We ran r²SCAN on HSE06 geometries on the W-Li pair (W_{In}–Li_{Zn}) in IGZO (InGaZnO4) (P2/m) (Ga and Zn ordered in rows, charge 0, spin 1, on the In site with 6 O at a mean 2.19 Å, about C1 symmetry, nucleus: Ga with 5 O at 1.84 to 2.17 Å, 3.59 Å from the atom with the most spin) (remark: sensitive to the k-mesh; rough, as it's sensitive to the k-mesh; the isotropic part lacks core polarization; in a test radical the isotropic part was over 25% off the all-electron value) and found that its Fermi contact term for ⁶⁹Ga is 14.1 MHz and its Ga-69 dipolar hyperfine constant A_dip (A∥ = A_iso + 2A_dip) is 0.68 MHz.